Compound; Space group; Case; Theory; Result
CaRuSiSe5; Pc; -; r²SCAN; net magnetization 0.00 Bohr magnetons per atom
CuRh2Se4; Fd-3m; (3 1 1) facet; r²SCAN; surface energy σ 0.78 J m-2